Formula, Space group, System, Functional, Remark, Result
AgPN2, I-42d, -, GGA-PBEsol, -, ε_∞ (isotropic average) 6.210; isotropically averaged refractive index n(λ → ∞) 2.492; linear birefringence (e-ray index minus o-ray index) -0.069
TiBaP2S8, "P-3, No. 147", biaxially strained by +3% in the (0001) plane, GGA-PBEsol, doubtful, ε_∞ (isotropic average) 11.06; isotropically averaged refractive index n(λ → ∞) 3.326
Ni3Ti2ZrSi3, "P3m1, No. 156", biaxially strained by +1.5% in the (0001) plane, r²SCAN, doubtful, ε_∞ (isotropic average) 19.35; isotropically averaged refractive index n(λ → ∞) 4.399
LiYLa4S8, "I-4, No. 82", -, GGA-PBEsol, -, ε_∞ (isotropic average) 8.280; isotropically averaged refractive index n(λ → ∞) 2.877; linear birefringence (e-ray index minus o-ray index) 0.046
CaS3, Aea2, -1.5% biaxial strain in the (001) plane, r²SCAN, doubtful, ε_∞ (isotropic average) 5.578; isotropically averaged refractive index n(λ → ∞) 2.362
CsRbHCl, R3m, -, r²SCAN, -, ε_∞ (isotropic average) 2.482; isotropically averaged refractive index n(λ → ∞) 1.576; linear birefringence (e-ray index minus o-ray index) 0.004
ScSrTe3, "C2/m, No. 12", -, r²SCAN, -, ε_∞ (isotropic average) 8.274; isotropically averaged refractive index n(λ → ∞) 2.877
Cu2ScAlCl8, C2, -, GGA-PBEsol, doubtful: it relaxed to a cell whose proportions differ from the given one's by over 8%, ε_∞ (isotropic average) 3.421; isotropically averaged refractive index n(λ → ∞) 1.849
ZnCdMg2Se4, "P-4m2, No. 115", biaxially strained by +2% in the (110) plane, r2SCAN+D3(BJ), -, ε_∞ (isotropic average) 5.227; isotropically averaged refractive index n(λ → ∞) 2.286
Cd2ZnMgSe4, "Cm, No. 8", -, GGA-PBEsol, doubtful, ε_∞ (isotropic average) 6.815; isotropically averaged refractive index n(λ → ∞) 2.611
MgCdZnTeSe2, C2, -, GGA-PBEsol, doubtful, ε_∞ (isotropic average) 7.001; isotropically averaged refractive index n(λ → ∞) 2.646
HfSr2S4, "Pbam, No. 55", -, GGA-PBEsol, doubtful, ε_∞ (isotropic average) 6.268; isotropically averaged refractive index n(λ → ∞) 2.504